Simulation summary

The reaction O-H* + Ru(EtCp)(dmpd) → O-Ru(EtCp)* + Hdmpd (Ru(EtCp)(dmpd) = (2,4-dimethylpentadienyl)(ethylcyclopentadienyl)ruthenium) at a full inhibitor layer of trimethoxy(propyl)silane (bound by Si(nPr)(OMe)3 + H* → SiC5H13O2* + CH4O; 2.8 per nm²), less one molecule per cell, on amorphous SiO2 with 4.1 OH/nm² (1.45 nm² periodic slab, gas held at 10 Pa) was studied in transition-state theory on optB88-vdW//r2SCAN+rVV10 (remark: not checked against measurements; one patch of a glass that a learned potential made; the slab has a lower form; with estimated vibrations), where its Arrhenius activation energy of the reaction from the adsorbed state (250 °C) equals 1.01 eV, its log10 of the rate constant of the reaction from the adsorbed state in s⁻¹ (250 °C) equals 2.8, its log10 of the reverse rate constant in s⁻¹ (250 °C) equals 10.9, its Arrhenius activation energy of desorption of the gaseous product (250 °C) equals 1.48 eV, its log10 of the rate constant of desorption of the gaseous product in s⁻¹ (250 °C) equals 5.4 and its log10 of the reaction probability per collision (250 °C) equals -10.7.
Within PBE0-D3(BJ)//ωB97X-D3(BJ), the encounter complex in the gas-phase protolytic reaction of RhCl(CO)2 with HCOOH yielding Rh(HCOO)(CO)2 and HCl (singlet state) (remark: not checked against measurements) is found to have an enthalpy at 298 K relative to the separated reactants of -132.8 kJ/mol.
dissociation of adsorbed cyclo[CH2CH2CH2CHCH] into cyclo[CH2CH2CHCHCH]* and H* on Mo(111) was studied in RPBE//rev-vdW-DF2, where its activation barrier from the adsorbed reactant equals 0.39 eV and its energy of the transition state relative to the gas-phase reactant equals -0.08 eV.
Within PBEsol ΔSCF on r2SCAN+rVV10 geometries, an F atom (bonded to Si of the surface; F-surface Si 1.62 Å; one of 2 alike) of reacted ClF3 (split into Cl (on Si) and 3 × F (on Si)) on H/Si0.5Ge0.5(100)-(2×1) with two H per dimer, one on each atom (adsorbed at an areal density of 0.82/nm²) (remark: one random arrangement of the alloy; other products may be lower) is found to have a core-level F 1s binding energy (from the vacuum level of the adsorbate-free surface, calibrated to one measured line) of 690.12 eV.
The reaction HfCp2Cl2 → Hf(C5H5)2Cl* + Cl* (HfCp2Cl2 = dichlorobis(cyclopentadienyl)hafnium) at a full inhibitor layer of bis(dimethylamino)dimethylsilane (bound by SiMe2(NMe2)2 → SiC6H17N2* + ½ H2; 1.9 per nm²) on pristine Ru(0001) (simulation cell cross-section 1.57 nm²) was studied in r2SCAN+rVV10 (remark: not checked against measurements; an unconfirmed saddle; its electronic state is in doubt; the inhibitors move aside, over an unknown barrier), where its transition-state energy (relative to the separated reactants) equals 0.39 eV, its activation barrier (from the adsorbed state) equals 1.04 eV and its shift of the transition-state energy by the inhibitor (inhibited less uninhibited surface, each at its best site) equals 2.63 eV.
An O atom (bonded to 2 In and 1 Ga; 3.37 Å from the defect) at an O vacancy holding one H (charge -1; as H on metal; the missing O was bonded to 2 In and 1 Zn; nearest metals In at 1.4 Å, In at 2.4 Å, Zn at 2.6 Å, Ga at 3.1 Å and In at 3.7 Å) in reduced-density amorphous InGaZnO4 (ρ = 4.75 g cm⁻³) was studied in HSE06 on r2SCAN geometries (remark: such values missed their lab check; a learned potential made the glass; metals trap two of the electrons, and in HSE06 such forms are almost never as stable as charge +1), where its quadrupole coupling C_Q of ¹⁷O equals 5.30 MHz.
Within optB86b-vdW on r2SCAN geometries, Pt diffusion via vacancies in AlRu in Pm-3m, No. 221 (occupying the Al lattice site, associated with a missing Al atom) (remark: not checked against measurements; a lower, disordered structure isn't counted; a structure wasn't relaxed in its final electronic state; the vacancy wasn't relaxed in its final electronic state) is found to have a solute-vacancy binding energy (positive if they attract) of 0.61 eV.
Within PBEsol on rescaled r2SCAN geometries, interstitial F in Al in Fm-3m (most stable site, F next to 4 Al, F taken from F2 gas) (remark: not checked against measurements) is found to have a solution energy (without zero-point energy) of -2.12 eV and a solution energy (with zero-point energy from r2SCAN) of -2.11 eV.
Within scalar-relativistic r2SCAN, the Br + Ru system (two neutral atoms in free space) (projectile: Ru, target: Br at rest, energy: lab frame, scattering: classical, potential: repulsive part, state: lowest found) (remark: not checked against measurements) is found to have a nuclear stopping cross section (at 226 eV) of 509 eV Å², a nuclear stopping cross section (at 679 eV) of 988 eV Å², a nuclear stopping cross section (at 2265 eV) of 1790 eV Å² and a nuclear stopping cross section (at 6795 eV) of 2830 eV Å².
Si on Ca's site paired with one Ca vacancy in CaSi2 in R-3m was studied in RPBE (remark: not checked against measurements), where its binding energy (positive if they attract) (Ca vacancy and Si on Ca's site) equals 0.14 eV.
The band of the Si-H stretch of SiH3 bonded to Ge (2 modes per cell) at the reacting site after the step Si2H6(g) → SiH3* + SiH3* (at two bonded surface atoms (bare Ge and bare Ge)) on otherwise H-covered Si(110) (1.3 nm² cell) was studied in PBEsol (remark: not checked against measurements; the product may have lower forms), where its infrared intensity (per cell, field normal to the surface) equals 0.3 km/mol.
Within PBEsol, Ta/N co-substituted polar orthorhombic Hf0.5Zr0.5O2, Ta at 3.12% of the cation sublattice and N at 1.56% of the anion sublattice (zero stress, single Zr16Hf15TaO63N SQS, single domain, axis 1 ∥ long axis, axis 3 ∥ P (fluorite reference)) (remark: not checked against measurements) is found to have an elastic constant C44 of 86 GPa, an elastic constant C55 of 88 GPa and an elastic constant C66 of 127 GPa.
Within PBE0-D3(BJ), the gas-phase reaction SnMe3(nPr) → SnMe3 + nPr is found to have a bond dissociation enthalpy at 298 K of 265.9 kJ/mol and a reaction entropy at 298 K and 1 bar of 184 J/(mol K).
dissociative electron attachment to gas-phase TaF3(NH2) forming NH2⁻ and TaF3 was studied in ωB97M-V//ωB97X-D3(BJ) (remark: not checked against measurements), where its thermochemical threshold energy at 0 K equals 2.99 eV.
SrPd5 in P6/mmm (r2SCAN structure) was studied in LAK, where its ballistic conductance per area (across the (0001) plane) equals 0.806 ×10¹⁵ S/m², its ballistic conductance per area (across the (10-10) plane) equals 0.554 ×10¹⁵ S/m², its ballistic conductance per area (across the (11-20) plane) equals 0.562 ×10¹⁵ S/m² and its ballistic conductance per area (across the (10-11) plane) equals 0.780 ×10¹⁵ S/m².
Within r2SCAN ΔSCF on r2SCAN+rVV10 geometries, a Ga atom (bonded to 3 C, and to N of the surface) of intact adsorbed GaMe3 on β-Si3N4(0001) termination carrying 6.0 NH2 + 6.0 NH per nm² (adsorbed at an areal density of 0.67/nm²) (remark: not checked against measurements) is found to have a core-level Ga 2p3/2 binding-energy shift (relative to Ga bonded to 3 C in gaseous GaMe3) of -3.12 eV, an initial-state part of the Ga 2p3/2 shift (relative to Ga bonded to 3 C in gaseous GaMe3) of -1.97 eV and a final-state (screening) part of the Ga 2p3/2 shift (relative to Ga bonded to 3 C in gaseous GaMe3) of -1.15 eV.
Tl2Rh3S2 in R-3m, No. 166 (DFT-r2SCAN optimised crystal structure) was studied in r2SCAN+SOC + Boltzmann transport with a constant mean free path (remark: the same calculation in r2SCAN missed its lab check), where its apparent carrier density from the size of the mean Hall coefficient at 295 K equals 1.15 ×10²² cm⁻³ and its Hall mobility at 295 K per nm of mean free path equals 2.81 cm²/(V s).
Within r2SCAN on HSE06 geometries, an oxygen divacancy in Si2N2O in Cmc21, No. 36 (charge +1, spin 1/2, about Cs symmetry, nucleus: Si with 1 O at 1.63 Å and 3 N at 1.71 to 1.76 Å, 2.94 Å from the atom with the most spin, mean of 2 alike) (remark: this charge is never the stable one) is found to have a net spin on the atom (in its Voronoi cell) of 0.004 electrons.
Within r2SCAN+rVV10, one N2 molecule in carbon-doped oxide (SiCOH) with two CH3 for every three Si (amorphous Si27C18O45H54 model) (at the migration bottleneck of one glass model, centred 1.8 Å from the nearest atom before gas insertion, tightest contact 2.45 Å from guest N to host H) (remark: not checked against measurements; the glass is a bond-switching model; the gas only turns or shifts at the saddle; the top is approximate, as no saddle converged) is found to have a barrier to permeation (highest point of the easiest path through the glass, relative to the free gas) of 0.15 eV, a barrier to diffusion (highest point of the easiest path through the glass, relative to the lowest site) of 0.39 eV and a zero-point correction to the barrier to permeation of 0.03 eV.
Within r2SCAN+rVV10, the reaction Ru(tmm)(CO)3 → Ru(tmm)(CO)2* + CO* (Ru(tmm)(CO)3 = tricarbonyl(trimethylenemethane)ruthenium) at a full inhibitor layer of benzotriazole (bound by benzotriazole → C6H4N3* + ½ H2; 4.7 per nm²), less one molecule per cell, on pristine Cu(111) (simulation cell cross-section 1.48 nm²) (remark: the inhibitors move aside, over an unknown barrier) is found to have a reacting Ru-C distance at the transition state of 2.64 Å, a reacting Ru-Cu distance at the transition state of 2.83 Å and a reacting C-Cu distance at the transition state of 1.87 Å.
the surface reaction Mo(NH3)Cl5(ads) → Mo(HCl)(NH2)Cl4(ads) on Mo/N-terminated β-Mo2N(001) was studied in r2SCAN+rVV10//rev-vdW-DF2 (remark: the same calculation in rev-vdW-DF2 missed its lab check; may include the slab's own magnetism; only an estimate, as no saddle converged; the top lies below the separated reactants or products), where its activation barrier from the adsorbed reactant equals 1.48 eV.
Within HSE06 on r2SCAN geometries, the twinned slab bounded by two (111) twin boundaries three interplanar spacings apart in GaN in F-43m, No. 216 (interface pair recurring every 55 Å) (remark: not checked against measurements; a shift away from the gap comes only from the repetition) is found to have a calculated band gap narrowing of 0.022 eV, a valence band edge relative to the perfect crystal's of 0.032 eV and a conduction band edge relative to the perfect crystal's of 0.010 eV.
An O atom (bonded to 2 Ga and 1 Zn; 3.97 Å from the defect) at interstitial H (charge -1; as H on metal; nearest metals Zn at 1.6 Å, Zn at 1.7 Å, Zn at 2.4 Å, Zn at 2.8 Å and Ga at 3.5 Å) in Ga-Zn-O in the amorphous phase (Ga:Zn at. ratio 2:1) was studied in HSE06 on r2SCAN geometries (remark: such values missed their lab check; a learned potential made the glass; usually not the lowest form at this charge; includes a lasting rearrangement of the glass), where its quadrupole coupling C_Q of ¹⁷O equals 5.31 MHz.
The reaction Mo(MeCp)(CO)2(NO) → O* + C8H7MoNO2* (Mo(MeCp)(CO)2(NO) = dicarbonyl(methylcyclopentadienyl)(nitrosyl)molybdenum) at a full inhibitor layer of (dimethylamino)trimethylsilane (bound by SiMe3(NMe2) → SiC5H14N* + ½ H2; 2.0 per nm²) on pristine W(110) (1.48 nm² periodic slab, gas held at 10 Pa) was studied in transition-state theory on optB88-vdW//r2SCAN+rVV10 (remark: not checked against measurements; from a constrained structure, not a true saddle; the inhibitors move aside, over an unknown barrier; the top may be a constrained point on the way into the layer; with estimated vibrations), where its log10 of the rate constant of the reaction from the adsorbed state in s⁻¹ (250 °C) equals 3.3.